Task: estimate the r²SCAN result for orthorhombic In4SnBi (space group Pmma, orthorhombic).
Answer: minimum In–Sn interatomic distance 3.03 Å, first-neighbor distance r(In–In) 3.04 Å and minimum In–Bi interatomic distance 3.05 Å

Task: estimate the r²SCAN result for monoclinic Y2ScZrAs4 (space group P2/m, monoclinic).
Answer: K0 95 GPa

Task: estimate the r²SCAN result for orthorhombic Y3Pt4Si4 (space group Immm, orthorhombic).
Answer: reflectivity at 450 nm 44 %, reflectivity at 550 nm 49 %, reflectivity at 633 nm 48 % and reflectivity at 650 nm 48 %

Q: What does r²SCAN give for orthorhombic CaYRh2Ga (space group Imm2, orthorhombic)?
A: The rigidity modulus is 36.8 GPa, the tensile modulus is 98.0 GPa, the Poisson ratio is 0.33, the D_calc is 6.69 g cm⁻³, the bulk modulus of elasticity is 95.0 GPa and the universal anisotropy index (5G_V/GR + KV/KR − 6) is 0.72.

Q: What does r2SCAN+rVV10 give for KTl2TcBr8 (space group P2/m)?
A: The DOS at the Fermi level (SOC included) is 0.30 per eV per atom.

Task: estimate the r²SCAN result for BaMg2F6 (space group P4/mmm).
Answer: pressure coefficient of the band gap dE_g/dP 66.5 meV/GPa, theoretical V(dE_g/dV) -5.29 eV, theoretical hydrostatic deformation potential of the lowest direct gap (dE/d ln V) -5.40 eV and bulk modulus of elasticity 79.6 GPa

Q: What does r2SCAN+rVV10 give for C7H12ClNO6 (space group P-1)?
A: The unsigned quadrupole coupling constant (QCC) of Cl is 8.74 MHz and the highest nuclear quadrupole resonance frequency of chlorine is 4.62 MHz.

Q: What does r2SCAN+rVV10 shifted to the HSE06 gap give for hexagonal TbYH2I4 (space group P-6m2, hexagonal) (remark: 4f levels left out)?
A: The optical absorption edge at 1 μm⁻¹ (direct transitions only) is 4.02 eV, the theoretical absorption threshold measured from the band-gap energy is 0.40 eV, the optical absorption edge at 10 μm⁻¹ (direct transitions only) is 4.12 eV, the direct-transition absorption coefficient α(589 nm) is 0.00 per μm and the theoretical maximum power conversion efficiency of a 0.5 μm thick solar cell from direct absorption is 0.0 %.

Task: estimate the r2SCAN+rVV10 shifted to the HSE06 gap result for C8H8O4Zn (space group P-1).
Answer: zero-frequency electronic refractive index 1.66, optical dielectric constant 2.77, real refractive index (589 nm) 1.68, long-wavelength refractive-index anisotropy 0.122, Δn(589 nm) 0.133 and Vd 45

Q: What does r2SCAN+U give for triclinic ScTi2VO6 (space group P1, triclinic)?
A: The rigidity modulus is 80.9 GPa, the tensile modulus is 213 GPa, the Poisson ratio is 0.32, the D_calc is 4.39 g cm⁻³, the bulk modulus of elasticity is 190 GPa and the universal anisotropy index (5G_V/GR + KV/KR − 6) is 0.11.

Q: What does r2SCAN+rVV10 give for monoclinic La6NSe3S2 (space group C2/m, monoclinic)?
A: The N-site Vzz is 0.30 ×10²¹ V/m², the EFG asymmetry parameter η at the N site is 0.59, the unsigned quadrupole coupling constant (QCC) of N is 0.147 MHz, the highest nuclear quadrupole resonance frequency of nitrogen is 0.132 MHz, the S-site Vzz is -0.26 ×10²¹ V/m² and the EFG asymmetry parameter η at the S site is 0.09.

Q: What does r²SCAN give for orthorhombic Mg3Ag2Zn (space group Cmmm, orthorhombic)?
A: The lightness (L*) is 93, the redness (a*) is -1, the colour coordinate b* is -1 and the CIELAB chroma is 1.

Q: What does r2SCAN+rVV10 give for rhombohedral Cs3Na3MgI8 (space group R-3m, rhombohedral)?
A: The mean Bader effective charge QB of Cs is 0.81 e, the mean Bader effective charge QB of Na is 0.87 e, the mean Bader effective charge QB of Mg is 1.68 e and the mean Bader effective charge QB of I is -0.84 e.

Q: What does r2SCAN+U shifted to the HSE06 gap give for Li2Mn(CO3)(PO4) (space group P21/m)?
A: The RI at 589 nm (vibration direction 18° from a) is 1.64, the refractive index at 589 nm for light polarized along b is 1.77 and the refractive index at 589 nm at 20° to the c axis is 1.85.

Task: estimate the r²SCAN result for tetragonal LaPdCuGe2 (space group I-4m2, tetragonal).
Answer: intraband plasma frequency 5.42 eV, √⟨v_F²⟩ 7.69 ×10⁵ m/s, electrical resistivity times electron MFP 13.3 ×10⁻¹⁶ Ω m², ħω_p,min 4.84 eV, maximum plasma frequency 6.43 eV and product of bulk resistivity and mean free path (ρ0λ) along the optimal axis 9.67 ×10⁻¹⁶ Ω m²

Task: estimate the r²SCAN result for CaCo2Ga (space group Pmma).
Answer: on-site magnetic moment m_Ca -0.04 Bohr magnetons and on-site magnetic moment m_Ga -0.03 Bohr magnetons

Q: What does r2SCAN+U+rVV10 give for triclinic RbZn2MnCl8 (space group P-1, triclinic)?
A: The density of states effective mass for electrons is 3.1 mₑ, the effective density of states at the conduction band edge at room temperature is 1.4e+20 cm^-3, the splitting between the lowest CB and the next like-spin CB is 4.74 eV, the E_CBM(opposite spin) − E_CBM is 2.75 eV, the hole effective mass mp* is 3.3 mₑ and the density-of-states mass md* for holes is 2.8 mₑ.

Q: What does r2SCAN+rVV10 give for monoclinic Yb(OH)2Cl (space group P2_1/m, monoclinic)?
A: The elastic tensor component C46 is 5.0 GPa.

Task: estimate the r²SCAN result for ZrRh4Zn3 (space group P4/mmm).
Answer: average volume per atom 14 Å^3/atom

Task: estimate the r2SCAN+U+rVV10 result for triclinic NaWF6 (space group P-1, triclinic).
Answer: electron effective mass at 17° from the c axis 23 mₑ and electron effective mass at 23° from [111] 27 mₑ

Q: What does r2SCAN+rVV10 give for monoclinic Ba2SiTe4 (space group P2_1/m, monoclinic)?
A: The pressure coefficient of the band gap dE_g/dP is -79.3 meV/GPa, the theoretical V(dE_g/dV) is 2.05 eV, the theoretical hydrostatic deformation potential of the lowest direct gap (dE/d ln V) is 2.23 eV and the bulk modulus of elasticity is 25.9 GPa.

Task: estimate the r²SCAN result for β-gadolinium molybdate (space group P-42_1m, tetragonal).
Answer: net magnetization 0.0 μ_B/atom

Task: estimate the r2SCAN+rVV10 result for monoclinic Tl2Y2ZrSe6 (space group C2/m, monoclinic).
Answer: ΔEf -1.6 eV atom⁻¹

Q: What does r²SCAN give for orthorhombic Ca3RhZn (space group Pmmn, orthorhombic)?
A: The intraband plasma frequency is 3.75 eV, the √⟨v_F²⟩ is 5.31 ×10⁵ m/s, the electrical resistivity times electron MFP is 19.7 ×10⁻¹⁶ Ω m², the ħω_p,min is 2.80 eV, the maximum plasma frequency is 4.57 eV and the product of bulk resistivity and mean free path (ρ0λ) along the optimal axis is 14.3 ×10⁻¹⁶ Ω m².

Q: What does r²SCAN give for tetragonal PbBi2O6 (space group P4_2/mnm, tetragonal)?
A: The interband part of Im ε(ω) at a photon energy of 3 eV is 2.4 and the interband part of Im ε(ω) at a photon energy of 5 eV is 3.4.

Q: What does r2SCAN+U shifted to the HSE06 gap give for O'3-sodium manganese dioxide?
A: The zero-frequency electronic refractive index is 1.95, the optical dielectric constant is 3.81, the real refractive index (589 nm) is 2.01, the long-wavelength refractive-index anisotropy is 0.378, the Δn(589 nm) is 0.423 and the Vd is 24.

Task: estimate the r2SCAN+U result for CrTi2V3(PO4)6 (space group P1).
Answer: mean Bader effective charge QB of Cr 2.00 e, mean Bader effective charge QB of Ti 2.16 e, mean Bader effective charge QB of V 2.06 e, mean Bader effective charge QB of P 3.90 e and mean Bader effective charge QB of O -1.50 e

Task: estimate the r2SCAN+rVV10 result for monoclinic K3Y2US6 (space group C2/m, monoclinic).
Answer: width of the fully spin-polarized energy window below the VBM 2.61 eV and spin splitting between the conduction band edges 0.17 eV

Task: estimate the r²SCAN result for hexagonal YScZn2Sn2 (space group P6_3/mmc, hexagonal).
Answer: elastic tensor component C11 155 GPa, elastic tensor component C12 50.6 GPa, elastic tensor component C13 47.1 GPa, elastic tensor component C33 77.7 GPa and elastic tensor component C44 55.4 GPa

Q: What does r²SCAN give for triclinic TlBi3V2O10 (space group P1, triclinic)?
A: The mean Bader effective charge QB of Tl is 0.80 e, the mean Bader effective charge QB of Bi is 2.01 e, the mean Bader effective charge QB of V is 2.24 e and the mean Bader effective charge QB of O is -1.13 e.

Q: What does r²SCAN give for monoclinic Ti2WMoC3 (space group Cm, monoclinic)?
A: The elastic tensor component C44 is 155 GPa, the elastic tensor component C55 is 152 GPa, the elastic tensor component C66 is 181 GPa, the elastic tensor component C15 is 46.8 GPa, the elastic tensor component C25 is 4.0 GPa and the elastic tensor component C35 is 67.1 GPa.

Q: What does r²SCAN give for hexagonal NbZn15 (space group P-6m2, hexagonal)?
A: The interband part of Im ε(ω) at a photon energy of 3 eV is 19 and the interband part of Im ε(ω) at a photon energy of 5 eV is 3.8.